First-principles data

InGaZnO₄ quenched into the amorphous state at 270 K ps⁻¹, O atom (bonded to 4 Zn; 3.09 Å from the defect) at an O vacancy holding one H (charge +1; as H on metal; the missing O was bonded to 1 In and 2 Zn; nearest metals Zn at 1.8 Å, In at 2.2 Å, Zn at 2.3 Å, In at 2.8 Å and Ga at 3.1 Å)
functional: r2SCAN meta-GGA
remark: not checked against measurements; a learned potential made the glass; includes a lasting rearrangement of the glass; without the cell's charged background, about 0.2 eV higher per unit of positive charge; with the core hole its sign may differ
O 1s binding energy shift without final-state effects, relative to the O average in the defect-free film: 0.10 eV
O 1s BE shift (initial state only, same atom, defective minus pristine): -0.34 eV